[RPBE//rev-vdW-DF2] IrF6* + B* → IrF5* + BF* on Ir(211) (3.7 B/nm² precoverage), 1.09 nm² cell (remark: the barrier may be too high, as the path starts above the reactants' lowest state): activation barrier with respect to the separately adsorbed reactants = 0.65 eV
[rev-vdW-DF2] Langmuir–Hinshelwood step cyclo[CH2CHCHCH2CHCHCHCH](a) + O(a) → cyclo[CH2CHCHCHCHCHCHCH](a) + OH(a) over Rh(100) (remark: this method missed its lab check): activation barrier with respect to the separately adsorbed reactants = 1.09 eV
[optB88-vdW//rev-vdW-DF2] surface reaction Si2H6* + Cl* → SiH3SiH2* + HCl* on an Si/Ti-terminated C54-TiSi2(131) slab in the a < b < c axis setting (remark: the same calculation in rev-vdW-DF2 missed its lab check; only an estimate, as no saddle converged; a reactant or product has no intact minimum): activation barrier with respect to the separately adsorbed reactants = 2.28 eV
[optB88-vdW//rev-vdW-DF2] reaction Si2H6* + F* → SiH3SiH2* + HF* on Si-terminated TaSi2(10-12) precovered with 15.7 F per nm², 1.53 nm² cell (remark: the same calculation in rev-vdW-DF2 missed its lab check on clean surfaces' barriers; the surface itself rearranges; the layer rearranges into a lower form than its reference; it may split as it lands; the layer rearranges into a higher form than its reference, and a lower one may exist; the layer has a lower arrangement that the search missed; the search may have missed a lower arrangement of the layer; may include a further rebuilding of the surface): activation barrier with respect to the separately adsorbed reactants = 3.13 eV
[RPBE//rev-vdW-DF2] elementary step H2(ads) + Cl(ads) → HCl(ads) + H(ads) on Al/Rh-terminated RhAl(110) at a precoverage of 6.9 Cl nm⁻², 1.01 nm² cell: activation barrier with respect to the separately adsorbed reactants = 1.02 eV, transition-state destabilization relative to the clean surface, both energies referenced to the gas (positive = less stable) = 0.41 eV
[rev-vdW-DF2] reaction Zr(CH3O)(MeCp)2(CH3)* + H* → Zr(CH3O)(MeCp)2* + CH4* on Al-terminated D023-ZrAl3(110) (remark: this method missed its lab check): activation barrier with respect to the separately adsorbed reactants = 0.66 eV
[r²SCAN+rVV10//rev-vdW-DF2] conversion of surface-bound Al(CH3)3 and WOF4 into surface-bound Al(CH3)3F and WOF3 on W(110) (remark: the same calculation in rev-vdW-DF2 missed its lab check; further bonds break past the saddle): activation barrier with respect to the separately adsorbed reactants = 0.31 eV
[rev-vdW-DF2] reaction RuF2* + H* → RuF* + HF* on the Al/Ru-terminated RuAl(110) surface (remark: this method missed its lab check; the saddle is only one stage's, and another may be higher; DFT didn't follow the whole path): activation barrier with respect to the separately adsorbed reactants = 1.63 eV
[RPBE//rev-vdW-DF2] MoO2Cl2* + B* → MoO2Cl* + BCl* on Mo(321) (16.2 B/nm² precoverage), 1.11 nm² cell (remark: it may split as it lands; the barrier may be far too high, as the path may not begin at the reactant's lowest pose; the surface itself rearranges; the layer rearranges into a higher form than its reference, and a lower one may exist; the search may have missed a lower arrangement of the layer): activation barrier with respect to the separately adsorbed reactants = 1.37 eV
[optB88-vdW//rev-vdW-DF2] reaction Ru(CH2CHCHCH2)(PhEt)* + O* → Ru(CH2CHCHCH2)* + cyclo[C(CH2CH3)CH(O)CHCHCHCH]* on Ru(10-15) precovered with 5.9 O per nm², 1.69 nm² cell, PhEt: ethylbenzene (remark: the same calculation in rev-vdW-DF2 missed its lab check on clean surfaces' barriers; the layer rearranges into a higher form than its reference, and a lower one may exist; the search may have missed a lower arrangement of the layer; only an estimate, as no saddle converged): activation barrier with respect to the separately adsorbed reactants = 1.31 eV
[RPBE//rev-vdW-DF2] the reaction Ni(acac)2* + H* → Ni(acac)* + Hacac* on Al/Ni-terminated NiAl(110) precovered with 11.0 H per nm², 1.64 nm² cell, Hacac: acetylacetone (enol), acac: acetylacetonate (remark: a lower path, on which other bonds change too, may exist; only an estimate, as no saddle converged): activation barrier with respect to the separately adsorbed reactants = 1.01 eV
[rev-vdW-DF2] reaction NiCl2* + H* → NiCl* + HCl* on Al-terminated Ni2Al3(10-11) (remark: this method missed its lab check; the saddle is only one stage's, and another may be higher; DFT didn't follow the whole path): activation barrier with respect to the separately adsorbed reactants = 2.09 eV
[RPBE//rev-vdW-DF2] reaction Ta((CH3)3CN)(N(CH3)2)2(NH)* + H* → Ta((CH3)3CN)(N(CH3)2)(NH)* + HN(CH3)2* on N-terminated ε-TaN(10-11): activation barrier with respect to the separately adsorbed reactants = 2.47 eV
[r²SCAN+rVV10//rev-vdW-DF2] the reaction H2* + Br* → HBr* + H* on Hf/N-terminated HfN(100) (remark: the same calculation in rev-vdW-DF2 missed its lab check; a lower path, on which other bonds change too, may exist; freeing the products takes more than this barrier; the path's real top is probably higher; probably too high; only an estimate, as no saddle converged; a reactant or product has no intact minimum): activation barrier with respect to the separately adsorbed reactants = 2.05 eV
[RPBE//rev-vdW-DF2] reaction Al(CH3)2* + CuCl* → Al(CH3)2Cl* + Cu* on Al/Cu-terminated θ-CuAl2(101) (remark: the saddle is only one stage's, and another may be higher; DFT didn't follow the whole path): activation barrier with respect to the separately adsorbed reactants = 0.03 eV
[RPBE//rev-vdW-DF2] Co(0001) surface reaction iPr-MeAMD(ad) + H2O2(ad) → H(iPr-MeAMD)(ad) + OOH(ad), HiPr-amd: N,N'-diisopropylacetamidine, iPr-amd: N,N'-diisopropylacetamidinate (remark: the path may rise further; only an estimate, as no saddle converged; a reactant or product has no intact minimum; further bonds break past the saddle): activation barrier with respect to the separately adsorbed reactants = 0.80 eV
[r²SCAN+rVV10//rev-vdW-DF2] reaction H2O* + F* → HF* + OH* on the Pt(111) surface (remark: the same calculation in rev-vdW-DF2 missed its lab check; a lower minimum lies just before the saddle; the saddle is mainly another motion than the bond's breaking; the top lies below the separated reactants or products): activation barrier with respect to the separately adsorbed reactants = -0.09 eV
[rev-vdW-DF2] surface reaction SiH4(ads) + F(ads) → SiH3(ads) + HF(ads) on Si-terminated HfSi(210) (lattice parameters b < c < a) (remark: this method missed its lab check): activation barrier with respect to the separately adsorbed reactants = 1.71 eV
[r²SCAN+rVV10//rev-vdW-DF2] the reaction Si2H6* + F* → SiH3SiH2* + HF* on Si-terminated IrSi(011) (axes b < a < c) precovered with 5.1 F per nm², 1.57 nm² cell (remark: the same calculation in rev-vdW-DF2 missed its lab check on clean surfaces' barriers; an adsorbed state may be short-lived; it may split as it lands; the surface itself rearranges; the layer rearranges into a higher form than its reference, and a lower one may exist; the barrier may be too high, as the path starts above the reactants' lowest state; the saddle has no imaginary mode on a rigid slab; DFT didn't follow the whole path): activation barrier with respect to the separately adsorbed reactants = 0.65 eV
[rev-vdW-DF2] Co(CH2CHCH2)(CO)3* + H* → Co(CO)3* + CH3CHCH2* reaction on Co/Si-terminated CoSi(100) predosed to 15.4 H per nm², 1.56 nm² cell (remark: this method missed its lab check on clean surfaces' barriers; an adsorbed state may be short-lived; the barrier may be too low, as DFT didn't follow the whole path; only an estimate, as no saddle converged; further bonds break past the saddle): activation barrier with respect to the separately adsorbed reactants = 0.95 eV
[rev-vdW-DF2] reaction Mo((CH3)3CN)2(N(CH3)2)2* + H* → Mo((CH3)3CN)2(N(CH3)2)* + HN(CH3)2* on Si-terminated hexagonal MoSi2(10-11) (remark: this method missed its lab check; a much lower path may exist; only an estimate, as no saddle converged): activation barrier with respect to the separately adsorbed reactants = 1.58 eV
[rev-vdW-DF2] the reaction Ti(N(CH3)2)2(NH)Cl2* + H* → Ti(N(CH3)2)2(NH)Cl* + HCl* on N/Ti-terminated TiN(100) (remark: this method missed its lab check; the path's real top is probably higher; only an estimate, as no saddle converged; a reactant or product has no intact minimum): activation barrier with respect to the separately adsorbed reactants = 2.04 eV
[rev-vdW-DF2] elementary step Al(CH3)2* + Ti(CH3)Cl3* → Al(CH3)2Cl* + Ti(CH3)Cl2* on Al-terminated Al3Ti(110) (remark: this method missed its lab check; further bonds break past the saddle; the top lies below the separated reactants or products): activation barrier with respect to the separately adsorbed reactants = 0.43 eV
[RPBE//rev-vdW-DF2] elementary step Ta(CH3)3Cl2(ads) + Al(ads) → Ta(CH3)3Cl(ads) + AlCl(ads) on Al-terminated Al3Ta(110) at a precoverage of 17.2 Al nm⁻², 1.4 nm² cell (remark: a lower path, on which other bonds change too, may exist): activation barrier with respect to the separately adsorbed reactants = 0.98 eV
[r²SCAN+rVV10//rev-vdW-DF2] reaction CH3CH(CH3)NCHCHNC(CH3)CH3* + O* → CH3CH(CH3)NCHCNC(CH3)CH3* + OH* on the Ni(111) surface (remark: the same calculation in rev-vdW-DF2 missed its lab check): activation barrier with respect to the separately adsorbed reactants = 0.88 eV